Computed values

We ran Boltzmann equation in r²SCAN on Zn2GaO2N [Cmc21] and found that its wave-like tunneling fraction of the lattice thermal conductivity at room temperature calculated with r2SCAN is 0.66 %, its κL,max/κL,min at room temperature (r2SCAN, BTE) is 1.21, its lowest principal lattice thermal conductivity at room temperature from the phonon Boltzmann equation with r2SCAN force constants is 33.05 W m⁻¹ K⁻¹, its mean relative phonon linewidth at room temperature (r2SCAN) is 1.0 % and its Tr(κL)/3 at room temperature from DFT (r2SCAN) and the Boltzmann transport equation is 36.78 W m⁻¹ K⁻¹.
When EuY2O4 (100) [Fd-3m] is calculated with r2SCAN meta-GGA (remark: may be polar), the surface energy per unit area is 1.1 J/m².
We ran r²SCAN+rVV10 on Cu2MgSiSe2S2 [C2] and found that its enthalpy of formation is -0.7 eV per atom.
When ScHf5 (30-32) [P-62m] is calculated with r2SCAN meta-GGA, the electron work function is 3.6 eV.
We ran r2SCAN meta-GGA on Mn3In2Cl8 [C2/m] and found that its enthalpy of formation is -1.4 eV per atom.
We ran linear response in r²SCAN on Nb5Ge [Cmmm] and found that its λe-ph is 0.56.
We ran r2SCAN meta-GGA on Sr3Ga2O6 [Cmce] (remark: without LO-TO splitting) and found that its highest-frequency Γ mode without LO–TO splitting is 772 1/cm.
When CaSc2S4 [Pnma] is calculated with r2SCAN meta-GGA, the a-axis lattice thermal conductivity at room temperature (r2SCAN, phonon BTE) is 2.05 W m⁻¹ K⁻¹, the r2SCAN lattice thermal conductivity κL in the b direction at room temperature from the phonon Boltzmann equation is 5.36 W m⁻¹ K⁻¹, the c-axis phonon thermal conductivity κph at room temperature (Boltzmann transport equation, r²SCAN meta-GGA) is 2.73 W m⁻¹ K⁻¹, the thermal-conductivity-weighted median phonon mean free path at room temperature from r2SCAN BTE calculations is 14.5 nm, the mean κ_lat at room temperature with no phonon–isotope scattering (r2SCAN phonon BTE) is 3.41 W m⁻¹ K⁻¹ and the 4-phonon to total scattering rate ratio for heat-carrying modes (phonon BTE, r2SCAN, 300 K) is 13.6 %.